Computed values

| compound | space group | case | theory | remark | energy of formation [eV/atom] |
|---|---|---|---|---|---|
| orthorhombic PdPt2Ni2 intermetallic | Imm2, no. 44 | - | PET-OMat-S (machine-learned potential) | - | -0.02 |
| monoclinic ferroelectric SnPS3 | - | - | DFT-PBE | doubtful: it includes the strain energy of another functional's geometry | -0.35 |
| trigonal HfPbCSn | P3m1, no. 156 | - | revPBE | doubtful: it includes the strain energy of another functional's geometry | 0.68 |
| tetragonal Mn2CdZnO4 (manganese cadmium zinc oxide) | P4/mmm, no. 123 | - | DFT-PBE | not the ground state | -1.15 |
| monoclinic Hf4CoCu intermetallic | C2/m, no. 12 | - | MACE-MPA-0 (machine-learned potential) | - | -0.19 |
| monoclinic Hf3CN2 | C2/m, no. 12 | ordered C2/m structure with 44% unlike-atom pairs | SCAN | doubtful: it includes the strain energy of another functional's geometry | -1.74 |
| rhombohedral TaMoC2 (tantalum molybdenum carbide) | R-3m, no. 166 | - | AM05 | doubtful: it includes the strain energy of another functional's geometry | -0.31 |
| hexagonal ZrCoP (zirconium cobalt phosphide) | P-62m, no. 189 | - | SevenNet-l3i5 (machine-learned potential) | - | -1.08 |
| rhombohedral CdMg4S5 (cadmium magnesium sulfide) | R3m, no. 160 | - | DFT-PBEsol | - | -1.26 |
| trigonal Pb6S5Se | P-3m1, no. 164 | - | PET-OMat-S (machine-learned potential) | - | -0.55 |
| orthorhombic Pt3Zn3Sn2 intermetallic | Pmm2, no. 25 | - | DFT-PBE | - | -0.29 |
| rhombohedral MoSeTe | R3m, no. 160 | - | PBE+D3(BJ) | - | -0.46 |
| tetragonal CdSnO2 (cadmium tin oxide) | P4mm, no. 99 | - | PBE+D3(BJ) | - | -1.02 |
| tetragonal SrNaInHg intermetallic | P4/nmm, no. 129 | - | rev-vdW-DF2 | - | -0.34 |
| monoclinic Sc5YN6 (scandium yttrium nitride) | P2/m, no. 10 | - | RPBE | - | -1.67 |
| La6HgInC2 | P4/mmm | - | DFT-PBEsol | - | -0.28 |
| hexagonal V9Zr intermetallic | P-6m2, no. 187 | - | PET-MAD-S 1.6 (machine-learned potential) | - | 0.35 |
| orthorhombic Ba2HgGeO5 | Pmm2, no. 25 | - | DFT-r2SCAN | - | -1.88 |
| trigonal VMo2CrN4 (vanadium molybdenum chromium nitride) | P-3m1, no. 164 | - | MACE-MPA-0 (machine-learned potential) | - | -0.59 |
| orthorhombic AgGaAsCl | I212121, no. 24 | - | MACE-MPA-0 (machine-learned potential) | - | -0.33 |
| hexagonal Er2V12GaGe11 (erbium vanadium gallium germanide) | P-6m2, no. 187 | - | DFT-PBE | - | -0.42 |
| tetragonal BaSrZr2O6 (barium strontium zirconium oxide) | P4/mmm, no. 123 | - | DFT-PBEsol | - | -3.36 |
| YRu2 | P63/mmc | - | SevenNet-0 (machine-learned potential) | - | -0.32 |
| cubic Sr2CrVO6 (strontium chromium vanadium oxide) | Fm-3m, no. 225 | - | PBE+U | - | -2.83 |
| trigonal YInGa2O6 (yttrium indium gallium oxide) | P-3m1, no. 164 | - | DFT-PBE | doubtful: it includes the strain energy of another functional's geometry | -2.15 |
| Mo6PbS8 Chevrel phase | - | - | DFT-PBE | - | -0.68 |
| cubic PbCaTiZrO6 | F-43m, no. 216 | - | MACE-MPA-0 (machine-learned potential) | - | -2.86 |
| MgZn3Se2Te2 | P3m1 | - | PET-OMat-S (machine-learned potential) | - | -0.67 |
| hexagonal SnSiO4 | P63, no. 173 | - | PBE+D3(BJ) | doubtful: it includes the strain energy of another functional's geometry | -1.98 |
| trigonal TaNbN2 (tantalum niobium nitride) | P3m1, no. 156 | - | PET-OMat-S (machine-learned potential) | - | -0.75 |
| LuGaGe | Imma | - | revPBE+D3(BJ) | doubtful: it includes the strain energy of another functional's geometry | -0.50 |
| cubic perovskite lead hafnate | - | starting from the Pm-3m structure | DFT (LDA) | - | -2.92 |